compound & space group & theory & remark & result \\
\hline
ordered LaZn$_{0.5}$Cd$_{0.5}$ & Pmm2 & PET-MAD-S 1.6 (machine-learned potential) & - & isotropic shear modulus μ (Hill approximation) 11.92 GPa; Young's modulus E in the Hill approximation 32.07 GPa; Voigt-Reuss-Hill Poisson ratio ν$_{VRH}$ 0.345; polycrystalline P-wave velocity 2.724 km/s; S-wave velocity of the polycrystalline material 1.324 km/s; Debye characteristic temperature from elastic data 146.2 K \\
Ag$_{6}$SrF$_{8}$ & R$\bar{3}$ & PET-MAD-S 1.6 (machine-learned potential) & - & isotropic shear modulus μ (Hill approximation) 10.76 GPa; Young's modulus E in the Hill approximation 30.51 GPa; C$_{11}$ 72.07 GPa; C$_{12}$ 54.45 GPa; C$_{13}$ 58.39 GPa; C$_{33}$ 75.95 GPa \\
PdZr$_{2}$As$_{3}$ & P$\bar{4}$m2 & PET-MAD-S 1.6 (machine-learned potential) & - & isotropic shear modulus μ (Hill approximation) 33.99 GPa; Young's modulus E in the Hill approximation 92.61 GPa; C$_{11}$ 169.8 GPa; C$_{12}$ 101.7 GPa; C$_{13}$ 76.84 GPa; C$_{33}$ 162.7 GPa \\
In$_{4}$CdMgO$_{8}$ & F$\bar{4}$3m & PBEsol & - & isotropic shear modulus μ (Hill approximation) 51.08 GPa; Young's modulus E in the Hill approximation 136.7 GPa; frequency of the highest optical mode at Γ in the computed cell 605.8 cm⁻¹; mixing energy relative to CdIn$_{2}$O$_{4}$ and MgIn$_{2}$O$_{4}$ in the Fd$\bar{3}$m structure 7.766 meV per atom; Voigt-Reuss-Hill Poisson ratio ν$_{VRH}$ 0.338; polycrystalline P-wave velocity 5.696 km/s \\
In$_{5}$N$_{2}$PAs$_{2}$ & Imm2 & MACE-MPA-0 (machine-learned potential) & - & isotropic shear modulus μ (Hill approximation) 27.01 GPa; Young's modulus E in the Hill approximation 71.75 GPa; Voigt-Reuss-Hill Poisson ratio ν$_{VRH}$ 0.328; empirical Vickers hardness estimate 4.079 GPa; polycrystalline P-wave velocity 4.296 km/s; S-wave velocity of the polycrystalline material 2.173 km/s \\
CdP2O6 & P-31m & PET-MAD-S 1.6 (machine-learned potential) & - & isotropic shear modulus μ (Hill approximation) 95.26 GPa; Young's modulus E in the Hill approximation 243.5 GPa; C$_{11}$ 457.0 GPa; C$_{12}$ 150.6 GPa; C$_{13}$ 81.85 GPa; C$_{33}$ 225.5 GPa \\
CrTi$_{2}$ & Cmcm & SevenNet-l3i5 (machine-learned potential) & doubtful: the cell is unstable against strain in DFT & isotropic shear modulus μ (Hill approximation) 24.93 GPa; Young's modulus E in the Hill approximation 71.12 GPa; Voigt-Reuss-Hill Poisson ratio ν$_{VRH}$ 0.426; polycrystalline P-wave velocity 5.955 km/s; S-wave velocity of the polycrystalline material 2.132 km/s; Debye characteristic temperature from elastic data 293.0 K \\
ZrV$_{2}$N & Cmmm & MACE-MPA-0 (machine-learned potential) & doubtful: the cell is unstable against strain in DFT & isotropic shear modulus μ (Hill approximation) 44.31 GPa; Young's modulus E in the Hill approximation 120.8 GPa; Voigt-Reuss-Hill Poisson ratio ν$_{VRH}$ 0.363; polycrystalline P-wave velocity 5.751 km/s; S-wave velocity of the polycrystalline material 2.666 km/s; Debye characteristic temperature from elastic data 372.8 K \\
LiPbSb & P4/nmm & PBEsol & - & isotropic shear modulus μ (Hill approximation) 27.58 GPa; Young's modulus E in the Hill approximation 67.74 GPa; C$_{11}$ 79.98 GPa; C$_{12}$ 29.65 GPa; C$_{13}$ 22.11 GPa \\
RuV$_{7}$ & Im$\bar{3}$m & MACE-MPA-0 (machine-learned potential) & - & isotropic shear modulus μ (Hill approximation) 65.14 GPa; Young's modulus E in the Hill approximation 176.9 GPa; C$_{11}$ 324.0 GPa; C$_{12}$ 148.6 GPa; C$_{44}$ 53.31 GPa; Voigt-Reuss-Hill Poisson ratio ν$_{VRH}$ 0.358 \\
In$_{3}$AgRh$_{2}$ & P4/mmm & SevenNet-l3i5 (machine-learned potential) & - & isotropic shear modulus μ (Hill approximation) 8.41 GPa; Young's modulus E in the Hill approximation 24.58 GPa; C$_{11}$ 115.2 GPa; C$_{12}$ 106.6 GPa; C$_{13}$ 93.92 GPa; C$_{33}$ 120.6 GPa \\
Ga$_{3}$In$_{3}$Co$_{4}$Mn$_{2}$ & I4/mmm & SevenNet-l3i5 (machine-learned potential) & - & isotropic shear modulus μ (Hill approximation) 19.77 GPa; Young's modulus E in the Hill approximation 55.79 GPa; frequency of the highest optical mode at Γ in the computed cell 209.1 cm⁻¹; mixing energy relative to MnCo$_{2}$Ga$_{3}$ and MnCo$_{2}$In$_{3}$ in the P4/mmm structure 59.28 meV per atom; Voigt-Reuss-Hill Poisson ratio ν$_{VRH}$ 0.411; polycrystalline P-wave velocity 3.916 km/s \\
Sn3Ge2 & R3m & PET-OMAD-S (machine-learned potential) & - & isotropic shear modulus μ (Hill approximation) 21.48 GPa; Young's modulus E in the Hill approximation 55.73 GPa; C$_{11}$ 77.93 GPa; C$_{12}$ 30.50 GPa; C$_{13}$ 27.50 GPa; C$_{33}$ 86.06 GPa \\
Hg4ZnS4Te & Imm2 & Stillinger-Weber (force field) & - & isotropic shear modulus μ (Hill approximation) 17.76 GPa; Young's modulus E in the Hill approximation 48.93 GPa; Voigt-Reuss-Hill Poisson ratio ν$_{VRH}$ 0.378; polycrystalline P-wave velocity 3.506 km/s; S-wave velocity of the polycrystalline material 1.554 km/s; Debye characteristic temperature from elastic data 177.7 K \\
Ca$_{6}$GeO$_{8}$ & Fm$\bar{3}$m & PBEsol & - & isotropic shear modulus μ (Hill approximation) 73.02 GPa; Young's modulus E in the Hill approximation 180.2 GPa; C$_{11}$ 216.3 GPa; C$_{12}$ 61.35 GPa; C$_{44}$ 70.19 GPa; Voigt-Reuss-Hill Poisson ratio ν$_{VRH}$ 0.234 \\
Ga$_{3}$AlNbZr & R3m & PET-MAD-S 1.6 (machine-learned potential) & - & isotropic shear modulus μ (Hill approximation) 80.16 GPa; Young's modulus E in the Hill approximation 198.6 GPa; frequency of the highest optical mode at Γ in the computed cell 435.2 cm⁻¹; mixing energy relative to ZrNbAl$_{4}$ and ZrNbGa$_{4}$ in the F$\bar{4}$3m structure -17.44 meV per atom; Voigt-Reuss-Hill Poisson ratio ν$_{VRH}$ 0.239; polycrystalline P-wave velocity 5.682 km/s \\
Ga$_{5}$In$_{2}$N$_{4}$As$_{3}$ & Cm & PET-OMAD-S (machine-learned potential) & - & isotropic shear modulus μ (Hill approximation) 47.77 GPa; Young's modulus E in the Hill approximation 124.0 GPa; Voigt-Reuss-Hill Poisson ratio ν$_{VRH}$ 0.297; empirical Vickers hardness estimate 7.214 GPa; polycrystalline P-wave velocity 5.196 km/s; S-wave velocity of the polycrystalline material 2.791 km/s \\
TiSn2S3Se3 & R3 & MACE-MPA-0+D3(BJ) (machine-learned potential) & - & isotropic shear modulus μ (Hill approximation) 17.50 GPa; Young's modulus E in the Hill approximation 43.61 GPa; C$_{11}$ 99.90 GPa; C$_{12}$ 36.19 GPa; C$_{13}$ 14.00 GPa; C$_{33}$ 19.12 GPa \\
CdPb$_{3}$SeTe$_{3}$ & Amm2 & GFN1-xTB (tight binding) & doubtful: it relaxed to a cell whose proportions differ from the given one's by over 8% & isotropic shear modulus μ (Hill approximation) 30.29 GPa; Young's modulus E in the Hill approximation 79.96 GPa; Voigt-Reuss-Hill Poisson ratio ν$_{VRH}$ 0.320; polycrystalline P-wave velocity 3.648 km/s; S-wave velocity of the polycrystalline material 1.878 km/s; Debye characteristic temperature from elastic data 204.0 K \\
SrPdCu4 & P-6m2 & PET-OMat-S (machine-learned potential) & - & isotropic shear modulus μ (Hill approximation) 36.02 GPa; Young's modulus E in the Hill approximation 94.96 GPa; C$_{11}$ 120.2 GPa; C$_{12}$ 59.83 GPa; C$_{13}$ 67.07 GPa; C$_{33}$ 165.9 GPa \\
RuIrMoW & Pmmm & PET-OMat-S (machine-learned potential) & - & isotropic shear modulus μ (Hill approximation) 144.3 GPa; Young's modulus E in the Hill approximation 373.9 GPa; Voigt-Reuss-Hill Poisson ratio ν$_{VRH}$ 0.295; polycrystalline P-wave velocity 5.596 km/s; S-wave velocity of the polycrystalline material 3.016 km/s; Debye characteristic temperature from elastic data 406.5 K \\
SrSe3 & Pc & PET-OMAD-S (machine-learned potential) & - & isotropic shear modulus μ (Hill approximation) 11.17 GPa; Young's modulus E in the Hill approximation 29.80 GPa; Voigt-Reuss-Hill Poisson ratio ν$_{VRH}$ 0.333; polycrystalline P-wave velocity 3.005 km/s; S-wave velocity of the polycrystalline material 1.502 km/s; Debye characteristic temperature from elastic data 166.8 K \\
InScY$_{2}$N$_{4}$ & Cmmm & PET-MAD-S 1.6+D3(BJ) (machine-learned potential) & - & isotropic shear modulus μ (Hill approximation) 112.1 GPa; Young's modulus E in the Hill approximation 275.4 GPa; Voigt-Reuss-Hill Poisson ratio ν$_{VRH}$ 0.229; polycrystalline P-wave velocity 7.201 km/s; S-wave velocity of the polycrystalline material 4.272 km/s; Debye characteristic temperature from elastic data 594.5 K \\
Y4Hf3ZrSb4 & C2/m & SevenNet-0 (machine-learned potential) & - & isotropic shear modulus μ (Hill approximation) 25.20 GPa; Young's modulus E in the Hill approximation 68.64 GPa; frequency of the highest optical mode at Γ in the computed cell 157.6 cm⁻¹; mixing energy relative to YZrSb and YHfSb in the I4/mmm structure -0.631 meV per atom; Voigt-Reuss-Hill Poisson ratio ν$_{VRH}$ 0.362; polycrystalline P-wave velocity 3.801 km/s \\
ZnCd$_{4}$S$_{2}$Te$_{3}$ & R3m & PET-MAD-S 1.6 (machine-learned potential) & - & isotropic shear modulus μ (Hill approximation) 16.63 GPa; Young's modulus E in the Hill approximation 44.53 GPa; C$_{11}$ 71.82 GPa; C$_{12}$ 33.06 GPa; C$_{13}$ 31.52 GPa; C$_{33}$ 79.57 GPa \\
ordered Ba$_{0.5}$Ca$_{0.5}$Se & R$\bar{3}$m & PET-OMAD-S (machine-learned potential) & - & isotropic shear modulus μ (Hill approximation) 25.47 GPa; Young's modulus E in the Hill approximation 63.83 GPa; C$_{11}$ 72.67 GPa; C$_{12}$ 24.52 GPa; C$_{13}$ 30.43 GPa; C$_{33}$ 72.19 GPa \\
c-TiS$_{2}$ & - & LDA & - & isotropic shear modulus μ (Hill approximation) 32.83 GPa; Young's modulus E in the Hill approximation 83.03 GPa; C$_{11}$ 89.52 GPa; C$_{12}$ 43.32 GPa; C$_{44}$ 41.56 GPa; Voigt-Reuss-Hill Poisson ratio ν$_{VRH}$ 0.264 \\
hexagonal La2O3 & P-3m1 & PBEsol & - & isotropic shear modulus μ (Hill approximation) 43.86 GPa; Young's modulus E in the Hill approximation 117.7 GPa; C$_{11}$ 216.1 GPa; C$_{12}$ 130.8 GPa; C$_{13}$ 86.53 GPa \\
ordered AlP$_{0.5}$As$_{0.5}$ & P2$_{1}$/m & PBEsol & - & isotropic shear modulus μ (Hill approximation) 38.16 GPa; Young's modulus E in the Hill approximation 97.01 GPa; Voigt-Reuss-Hill Poisson ratio ν$_{VRH}$ 0.271; empirical Vickers hardness estimate 5.761 GPa; polycrystalline P-wave velocity 6.400 km/s \\
GaPdNb & P6$_{3}$/mmc & SevenNet-0 (machine-learned potential) & - & isotropic shear modulus μ (Hill approximation) 39.22 GPa; Young's modulus E in the Hill approximation 109.7 GPa; C$_{11}$ 248.1 GPa; C$_{12}$ 168.3 GPa; C$_{13}$ 139.9 GPa; C$_{33}$ 240.8 GPa \\
ordered W$_{0.75}$Mo$_{0.25}$ & Pm$\bar{3}$n & PET-OMAD-S (machine-learned potential) & - & isotropic shear modulus μ (Hill approximation) 128.1 GPa; Young's modulus E in the Hill approximation 335.7 GPa; C$_{11}$ 535.0 GPa; C$_{12}$ 173.7 GPa; C$_{44}$ 101.5 GPa; Voigt-Reuss-Hill Poisson ratio ν$_{VRH}$ 0.310 \\
Mo$_{2}$TaZr & Fm$\bar{3}$m & MACE-MPA-0 (machine-learned potential) & - & isotropic shear modulus μ (Hill approximation) 35.45 GPa; Young's modulus E in the Hill approximation 100.8 GPa; C$_{11}$ 349.4 GPa; C$_{12}$ 145.7 GPa; C$_{44}$ 14.19 GPa; Voigt-Reuss-Hill Poisson ratio ν$_{VRH}$ 0.421 \\